Simulation summary

With r2SCAN+U, we obtain for Cs2NaCoO4 (P21/m) a hole mass (along b) of 2.5 m_e, a hole mass (at 14° from [10−1]) of 15 m_e and a hole mass (at 3° from [101]) of 30 m_e. With r2SCAN+rVV10, we obtain for Rb4ScPu3S8 (R-3m) a hole mass (in the ab plane) of 37 m_e. Calculations on Al2As4Ba2Sr (C2/m, #12) with r2SCAN+rVV10 yield a hole mass (at 10° from c) of 0.38 m_e, a hole mass (along b) of 0.77 m_e and a hole mass (at 10° from the normal to the bc plane) of 1.2 m_e. With r2SCAN+rVV10, we obtain for AgCl5CsPu (C2/c, #15) a hole mass (along c) of 38 m_e.